{"formula": "CsCl-type PtSc", "xc": "r2SCAN", "ε_2 at 3 eV excluding the intraband (Drude) term": 2.6, "ε_2 at 5 eV excluding the intraband (Drude) term": 21}
{"formula": "Au5La4Pt2", "sg": "P2/m", "xc": "r2SCAN", "ε_2 at 3 eV excluding the intraband (Drude) term": 11, "ε_2 at 5 eV excluding the intraband (Drude) term": 7.6}
{"formula": "Ru2Y4Zn", "sg": "R-3m", "xc": "r2SCAN", "ε_2 at 0.5 eV excluding the intraband (Drude) term": 37, "ε_2 at 0.75 eV excluding the intraband (Drude) term": 31, "ε_2 at 1 eV excluding the intraband (Drude) term": 29, "ε_2 at 1.25 eV excluding the intraband (Drude) term": 32, "ε_2 at 1.5 eV excluding the intraband (Drude) term": 21, "ε_2 at 2 eV excluding the intraband (Drude) term": 21}
{"formula": "SrPt2CuAl", "sg": "I-4m2", "xc": "r2SCAN", "ε_2 at 0.5 eV excluding the intraband (Drude) term": 79, "ε_2 at 0.75 eV excluding the intraband (Drude) term": 32, "ε_2 at 1 eV excluding the intraband (Drude) term": 18, "ε_2 at 1.25 eV excluding the intraband (Drude) term": 15, "ε_2 at 1.5 eV excluding the intraband (Drude) term": 13, "ε_2 at 2 eV excluding the intraband (Drude) term": 15}
{"formula": "BaIr2Si2Sr", "sg": "P4mm", "xc": "r2SCAN+rVV10", "ε_2 at 3 eV excluding the intraband (Drude) term": 5.9, "ε_2 at 5 eV excluding the intraband (Drude) term": 4.8}
{"formula": "In3IrMg3Pd2", "sg": "P-62m", "xc": "r2SCAN", "ε_2 at 3 eV excluding the intraband (Drude) term": 10, "ε_2 at 5 eV excluding the intraband (Drude) term": 6.0}
{"formula": "P4Sc3Ti", "sg": "Cmmm", "xc": "r2SCAN", "ε_2 at 3 eV excluding the intraband (Drude) term": 12, "ε_2 at 5 eV excluding the intraband (Drude) term": 8.9}
{"formula": "CaPd5Bi2", "sg": "I4/mmm", "xc": "r2SCAN", "ε_2 at 3 eV excluding the intraband (Drude) term": 10, "ε_2 at 5 eV excluding the intraband (Drude) term": 6.8}